Calculated properties

Within scalar-relativistic r²SCAN, an isolated neutral Pd–Cd atom pair (lowest electronic state found, positive if the Cd end is positive) is found to have a μ(R = 0.8 Å) of 0.28 D, a μ(R = 0.9 Å) of -0.45 D, a μ(R = 1 Å) of -0.85 D, a μ(R = 1.1 Å) of -1.20 D, a μ(R = 1.2 Å) of -0.61 D and a μ(R = 1.3 Å) of 0.01 D.

the gas-phase dissociative electron attachment e⁻ + SiMe(OSiH3) → SiMe + SiH3O⁻ was studied in PBE0-D3(BJ)//ωB97X-D3(BJ) (remark: not checked against measurements), where its 0 K thermochemical threshold energy equals 2.11 eV.

the gas-phase dissociative ionization e⁻ + SiHEt → SiEt + H⁺ + 2 e⁻ was studied in ωB97M-V//ωB97X-D3(BJ) (remark: not checked against measurements), where its 0 K thermochemical threshold energy equals 16.71 eV.

Within a collision-limit estimate on ωB97M-V//PBE0-D3(BJ), the gas-phase reaction BMe2Cl → BMe2 + Cl (remark: not checked against measurements) is found to have an upper limit of log10 k∞ (k∞ in s⁻¹) at 200 °C of -40.9, an upper limit of log10 k∞ (k∞ in s⁻¹) at 300 °C of -30.7 and an upper limit of log10 k∞ (k∞ in s⁻¹) at 400 °C of -23.5.

Within ωB97X-D3(BJ), gaseous Ni(EtCp)2⁻ (doublet, rearranged, anion of: bis(ethylcyclopentadienyl)nickel) is found to have a Ni-C distance (min.) of 2.075 Å.

La-doped monoclinic Hf0.5Zr0.5O2 (P21/c) with La on 6.25% of cation sites and charge-compensating vacancies on 1.56% of O sites (clamped to the polar phase's (001) plane at +3% biaxial strain, in its own lowest orientation, one quasi-random Hf15Zr15La2O63 cell) was studied in r2SCAN (remark: not checked against measurements), where its direction-averaged clamped-strain static permittivity equals 20.5, its static out-of-plane κ at fixed strain, long and twofold axes in the film plane equals 22.5, its ε∞ (mean) equals 4.65, its lowest principal clamped static permittivity ε^S equals 17.6, its intermediate principal value of the clamped static dielectric tensor equals 21.3 and its largest eigenvalue of the static dielectric tensor at fixed strain equals 22.6.

Within ωB97M-V//ωB97X-D3(BJ), the ionizing electron–Sr(O2CH)2 collision in the gas phase that yields the Sr(O2CH) cation, a neutral O2CH fragment and 2 free electrons (remark: not checked against measurements) is found to have a 0 K thermochemical threshold energy of 10.78 eV.

Within rev-vdW-DF2, MoOBr2 adsorbed on Mo/Si-terminated tetragonal MoSi2(110) is found to have a Mo–O bond length in the adsorbate of 2.05 Å.